First-principles data

Formula & Symmetry & System & Functional & Remark & Result \\
\hline
Zr4GeSi & I422 & (100) biaxial strain, ε = -1.5% & r²SCAN & - & volume 19.3 A^3/atom \\
Pd3Zn & Pm-3m & (001) biaxial strain, ε = -1.5% & r²SCAN & - & volume 14.4 A^3/atom \\
Ga2TeS & P63mc & at 4 gigapascals & vdW-DF3-opt1 & - & volume 23.3 A^3/atom \\
W5MoSi2 & P-4m2 & on the lattice of V5MoSi2 & OFR2 & - & average DOS within approximately ±0.2 eV of the Fermi level 0.377 states/eV per atom \\
Sc2TiInO & P4/mmm & - & HSE & - & C13 79.74 GPa; C33 193.3 GPa; C44 67.69 GPa; max. atomic spin moment ms 0.863 μ_B; ν (Hill average) 0.253; polycrystalline P-wave velocity 5.954 km/s \\
GaAlN2 & P3m1 & (10-10) biaxial strain, ε = +1.2% & GGA-PBEsol & - & theoretical Eg 2.60 eV \\
PbSi5C4Ge2 & P3m1 & - & HSE & - & average DOS within approximately ±0.4 eV of the Fermi level 0.101 states/eV per atom \\
MoTiSiGe3 & C2 & (010) biaxial strain, ε = -1.5% & r²SCAN+SOC & doubtful & E(ε) − E(0) 7.142 meV per atom \\
PdAl2Se4 & P-42m & - & PET-OMAD-S (machine-learned potential) & - & Hill-averaged shear modulus GH 12.82 GPa; VRH-averaged elastic modulus E 34.79 GPa; C11 54.48 GPa; C12 42.67 GPa; C13 31.28 GPa; C33 49.98 GPa \\
IrIn6 & P4/mmm & (001) biaxial strain, ε = -3% & GGA-PBEsol & without LO-TO splitting & highest-frequency Γ mode without LO–TO splitting 169 cm-1 \\
CrTiSi3C5 & P3m1 & (0001) biaxial strain, ε = -0.5% & r²SCAN & - & volume 11.0 A^3/atom \\
Ir4Cu5Pd & P2/m & - & r²SCAN & - & ρ_calc 15.07 g/cc; mean nearest-neighbour distance 2.594 Å; a-axis lattice constant 4.626 Å; b lattice parameter 2.686 Å; c 10.69 Å; β (conventional cell) 98.02 deg \\
Rb2InAsI6 & R3 & at 1 gigapascals & GGA-PBEsol & - & theoretical Eg 0.00 eV \\
wurtzite MgSe & P63mc & - & MS2 & - & volume 26.2 A^3/atom \\
InGa2Al3Sb6 & Pmm2 & - & MS-PBEl & - & orientationally averaged effective hole mass (harmonic average) 0.229 m_0 \\
Mo2TaW2N5 & P3m1 & - & r²SCAN & - & ρ_calc 13.10 g/cc; mean nearest-neighbour distance 2.172 Å; a-axis lattice constant 2.877 Å; c 14.33 Å; mean distance d_avg of the 6 nearest atoms from the Mo site 2.206 Å \\